Calculated properties

SevenNet-l3i5+D3(BJ) (machine-learned potential) gives B4CO4 (space group I-4) a VRH shear modulus G of 201.6 GPa, a VRH Young's modulus of 477.1 GPa, an elastic constant C11 of 458.3 GPa, an elastic constant C12 of 150.5 GPa, an elastic constant C13 of 150.3 GPa and an elastic constant C33 of 439.8 GPa.
r2SCAN predicts that IrNaRbCsCl6 (space group F-43m) has an enthalpy of formation of -1.6 eV atom⁻¹.
PBEsol gives BiSrLi (space group P4/nmm) (remark: without LO-TO splitting) a highest Γ-point phonon frequency of 344 1/cm.
MACE-MPA-0+D3(BJ) (machine-learned potential) gives GaAlNP (space group P3m1) a VRH shear modulus G of 40.94 GPa, a VRH Young's modulus of 107.1 GPa, an elastic constant C11 of 141.3 GPa, an elastic constant C12 of 66.36 GPa, an elastic constant C13 of 57.73 GPa and an elastic constant C33 of 197.6 GPa.
r2SCAN gives K3RbGe2As4 (space group Cm) an effective mass of electrons of 1.10 m0.
HSE06 predicts that SrSn2Bi (space group P4/mmm) has an enthalpy of formation of -0.4 eV atom⁻¹.
r2SCAN predicts that W7Cr2V3 (space group Immm) (+3.6% (100) biaxial strain) has an average DOS within approximately ±0.4 eV of the Fermi level of 0.531 states/eV per atom, a strain energy of 45.86 meV atom⁻¹ and an average in-plane normal stress (+ tensile, − compressive) of 12.92 GPa.
rVV10 predicts that Ga2In2S3Te (space group Cm) has an incompressibility of 30 GPa.